Calculations on Ta_4 adsorbed on pristine rutile TiO₂(110) (lowest heaped or upright form) with r²SCAN+rVV10 (remark: depends on the slab's thickness) yield a shortest Ta-Ta distance within the cluster of 2.56 Å, a shortest distance to a surface O atom of 2.06 Å, a net Bader charge on the cluster of 2.70 e, a net Hirshfeld spin moment on the cluster of 2.1 μB and an adhesion energy against the free cluster frozen in this shape (positive if bound) of 9.65 eV.
With r²SCAN+rVV10, we obtain for a 6-atom Ta cluster on bare CoSi₂(111), ending in a Si-Co-Si trilayer (lowest flat-lying form) (remark: the program warned about an electronic state) a shortest Ta-Ta distance within the cluster of 2.90 Å, a shortest distance to a surface Si atom of 2.41 Å, a net Bader charge on the cluster of 4.87 e, a net Hirshfeld spin moment on the cluster of 0.9 μB and an adhesion energy against the free cluster frozen in this shape (positive if bound) of 33.13 eV.